[SevenNet-l3i5 (machine-learned potential)] ordered Hf₀.₂₅Zr₀.₇₅O₂ [P-42m]: ΔH_f = -3.35 eV atom⁻¹
[r²SCAN] Sr₃SiSe [P3m1]: ΔH_f = -0.93 eV atom⁻¹
[PET-OMat-S (machine-learned potential)] ordered Ga₀.₆₂₅In₀.₃₇₅N [P3m1]: ΔH_f = -0.24 eV atom⁻¹
[MACE-MPA-0 (machine-learned potential)] Hf₂TiCN₂ [I4mm]: ΔH_f = -1.56 eV atom⁻¹
[GGA-PBEsol] NiPtCo [P3m1] (remark: not the ground state; doubtful): ΔH_f = 0.03 eV atom⁻¹
[r²SCAN] LaTiNO2 [I212121] (remark: doubtful: it includes the strain energy of another functional's geometry): ΔH_f = -3.04 eV atom⁻¹
[DFT-LDA] WSSe [P-6m2] (remark: doubtful: it includes the strain energy of another functional's geometry): ΔH_f = -0.81 eV atom⁻¹
[r²SCAN] WMnO4 [Cmmm] (remark: doubtful: it includes the strain energy of another functional's geometry): ΔH_f = -2.17 eV atom⁻¹ [experimental value: WMnO4 (monoclinic, P2/c): formation enthalpy = -1305 kJ/mol (298 K)]
[GGA-PBE] Zn₃CdS₂Te₂ [P4/mmm]: ΔH_f = -0.20 eV atom⁻¹
[r²SCAN] AgNbOH₃ [P-1] (remark: doubtful: it includes the strain energy of another functional's geometry): ΔH_f = -0.42 eV atom⁻¹
[PW91] HgGeBi₂ [P3m1] (remark: doubtful: it includes the strain energy of another functional's geometry): ΔH_f = 0.27 eV atom⁻¹
[BLYP] manganese diboride [P6/mmm] (remark: not the ground state): ΔH_f = -0.19 eV atom⁻¹ [experimental value: formation enthalpy = -94.1 kJ/mol (hexagonal, 298.15 K)]